Calculated properties

Cs2TcCl6 [Fm-3m] (along: 1 1 0) was studied in DFT (r2SCAN), where its theoretical tensile strength equals 1.6 GPa and its strain at ultimate tensile strength (UTS) equals 28 %.